DFT results

compound  symmetry  functional  stiffness coefficient c46 [GPa]
ZrMo5  No. 12  r²SCAN  3.8